| formula | symmetry | case | method | remark | vacuum work function [eV] |
|---|---|---|---|---|---|
| NbPtGe | Pnma, orthorhombic | (010) surface, t_film = 7.9 Å | v2-sregTM | - | 4.48 |
| TaTe5 | Cmcm | sheet, 2 layers | HSE06+D3(BJ) | doubtful | 4.13 |
| CuPtSb | F4̄3m, cubic | (110) surface, t_film = 10.7 Å | AM05 | - | 4.61 |
| MgSc4PdCu2 | R-3m | (11-20) surface, 9.3 Å film | DFT-r2SCAN | - | 3.66 |
| PdNiSn₂ | P3̄m1, trigonal | (101̄0) surface, t_film = 13.9 Å | BEEF-vdW | - | 4.39 |
| Mo₂Pd₃ | - | (001) film, ~10 Å thick ({100} of the parent cubic lattice), outermost Pd replaced by Ag | OFR2 | - | 4.11 |
| CuZn₂Al | - | (100) film, ca. 9 Å thick, in the ordered crystal's own setting, outermost Al sites occupied by Au | DFT-HSE06 | - | 4.71 |
| La5PtZn4 | P4/mmm | (101) surface, 14.5 Å film | DFT-HSE06 | - | 3.02 |
| Pt4Ag | - | (101) film, about 10 Å thick ({531} on the underlying cubic axes) | DFT (LDA) | - | 5.54 |
| TaV₂Si₆ | C222, orthorhombic | (001) surface, t_film = 19.2 Å | DFT-HSE06 | - | 4.29 |
| TaMoN | P4/nmm, tetragonal | (110) surface, t_film = 10.8 Å | MS-B86bl | - | 3.58 |
| ScPdAu₄ | C2/m, monoclinic | (010) surface, t_film = 8.6 Å | HSE12s | - | 4.80 |
| NbW₂Mo | Fm3̄m, cubic | (110) surface, t_film = 4.5 Å | DFT-HSE06 | - | 4.46 |
| Sc3Pd2Zn | P4/mmm | (110) surface, 9.3 Å film | HSEsol | - | 3.62 |
| AuSn | Pnma, orthorhombic | (010) surface, t_film = 10.7 Å | DFT-r2SCAN | - | 4.41 |
| FeNi₅ | P4/mmm, tetragonal | (101) surface, t_film = 11.9 Å | SOGGA | - | 4.66 |
| VAl₅ | P6₃22, hexagonal | (101̄0) surface, t_film = 4.2 Å | DFT-r2SCAN | - | 4.15 |
| HfTaSe₂Te₂ | Cm, monoclinic | sheet, 3L | HSE06+D3(BJ) | doubtful | 4.51 |
| HfPdZn2 | F-43m | (110) surface, 8.9 Å film | MS-PBEl | - | 4.20 |
| Ta3WMo2 | P4/mmm | (110) surface, 6.8 Å film | r2SCAN+rVV10 | - | 4.83 |
| Y₃Ni₂Si₂ | Immm, orthorhombic | (010) surface, t_film = 4.1 Å | DFT-HSE06 | - | 3.29 |
| HfZr₂ | P6/mmm, hexagonal | (101̄0) surface, t_film = 8.6 Å | HISS | - | 3.13 |
| Sc3RhNi2 | P4/mmm | (110) surface, 4.4 Å film | DFT-r2SCAN | - | 3.39 |
| Ag₃Sn | - | (100) film, t_film ≈ 9 Å, surface ∥ parent {11-20}_hex, Cu replacing the outermost Ag | N12 | - | 3.98 |
| TaCo2B4 | Immm | (001) surface, 18.5 Å film | DFT-HSE06 | - | 5.26 |
| Mg2RhNiSb2 | Ibam | (010) surface, 6.2 Å film | HISS | - | 4.34 |
| Ba2Al | C2/m | (010) surface, 4.5 Å film | DFT-r2SCAN | - | 2.11 |
| Pd₅SnSe₂ | I4/mmm, tetragonal | sheet, 2L | HSE06+D3(BJ) | - | 5.11 |
| CuSn₂ | Fm3̄m, cubic | (111) surface, t_film = 18.5 Å | OFR2 | - | 4.19 |
| TaO | Pm3̄m, cubic | (110) surface, t_film = 9.9 Å | DFT-HSE06 | - | 3.13 |
| BiIn₃Te₆ | - | neutral tellurium vacancy (V_Te) (site 4 of 6) in a sheet, 40-site supercell | DFT-PBEsol | doubtful | 4.79 |
| Ru2IrO6 | - | (0001) film, about 8 Å thick ({111} on the underlying cubic axes), with Se for the outermost O | DFT-PBEsol | - | 5.18 |